DFT results

NiCu5Au6 (Immm, orthorhombic) by DFT (r2SCAN) → rigidity modulus 32.6 GPa, E-modulus 91.8 GPa, transverse contraction ratio 0.41, crystallographic density Dx 15 g/cm^3, bulk modulus B 162 GPa, A^U 4.9
SrP (P-62m, hexagonal) by r2SCAN+rVV10 → rigidity modulus 29.8 GPa, E-modulus 74.6 GPa, transverse contraction ratio 0.25, crystallographic density Dx 3.50 g/cm^3, bulk modulus B 49.7 GPa, A^U 0.06
Zr4Pd3Au (Pm, monoclinic) by DFT (r2SCAN) → rigidity modulus 32.1 GPa, E-modulus 89.6 GPa, transverse contraction ratio 0.40, crystallographic density Dx 9.45 g/cm^3, bulk modulus B 139 GPa, A^U 2.7
C7H6CuN4 (Cmcm, orthorhombic) by r2SCAN+rVV10 → rigidity modulus 9.4 GPa, E-modulus 25.1 GPa, transverse contraction ratio 0.34, crystallographic density Dx 1.84 g/cm^3, bulk modulus B 21.4 GPa, A^U 4.4
Ga7S10 (R32, rhombohedral) by DFT (r2SCAN) → rigidity modulus 22.4 GPa, E-modulus 52.7 GPa, transverse contraction ratio 0.18, crystallographic density Dx 3.49 g/cm^3, bulk modulus B 26.5 GPa, A^U 0.25
SrHPO3·H2O (P21/c, monoclinic) by r2SCAN+rVV10 → rigidity modulus 11.3 GPa, E-modulus 31.3 GPa, transverse contraction ratio 0.38, crystallographic density Dx 3.05 g/cm^3, bulk modulus B 41.3 GPa, A^U 23
HfFe2P2 (P-3m1, trigonal) by DFT (r2SCAN) → rigidity modulus 76.1 GPa, E-modulus 191 GPa, transverse contraction ratio 0.25, crystallographic density Dx 8.09 g/cm^3, bulk modulus B 128 GPa, A^U 0.66
YIrCuGe2 (I-4m2) by DFT (r2SCAN) → rigidity modulus 39.3 GPa, E-modulus 107 GPa, transverse contraction ratio 0.36, crystallographic density Dx 9.41 g/cm^3, bulk modulus B 130 GPa, A^U 1.2
ordered In0.5Al0.5Sb (I-42d, tetragonal) by r2SCAN+rVV10 → rigidity modulus 27.2 GPa, E-modulus 69.4 GPa, transverse contraction ratio 0.28, crystallographic density Dx 5.05 g/cm^3, bulk modulus B 51.8 GPa, A^U 0.53
MgPt2Ga2 (Pmmn) by DFT (r2SCAN) → rigidity modulus 38.0 GPa, E-modulus 104 GPa, transverse contraction ratio 0.37, crystallographic density Dx 11 g/cm^3, bulk modulus B 133 GPa, A^U 1.0
BaFeN2 (Cmce, orthorhombic) by DFT (r2SCAN) → rigidity modulus 24.8 GPa, E-modulus 68.2 GPa, transverse contraction ratio 0.37, crystallographic density Dx 5.81 g/cm^3, bulk modulus B 87.6 GPa, A^U 3.3
C16H20CuMo6N6O22 (P-1, triclinic) by r2SCAN+rVV10 → rigidity modulus 15.4 GPa, E-modulus 39.7 GPa, transverse contraction ratio 0.29, crystallographic density Dx 2.94 g/cm^3, bulk modulus B 25.1 GPa, A^U 2.9